Calculations on Ir grown on Ir(211) by thermal ALD with alternating CpIr(CO)2 and O₃ pulses (doses: 10 Pa for 2 s then 100 Pa for 10 s, with 5 s purges) with a mean-field microkinetic model on RPBE//rev-vdW-DF2 (worse than guessing on published processes) (remark: this model missed its lab check; every site acts as a step edge in the model; the precursor already loosens a ligand as it lands; the model has no sink for the precursor's carbon, so any that stays limits growth; saturation is unsure, as dense layers rebuild the surface; etching, with solid C favoured; that may be false, as this functional puts deposition too far uphill; etching may be this functional's error) yield a net areal density of Ir atoms added per cycle at 100 °C of -6.6e+06 atoms/nm².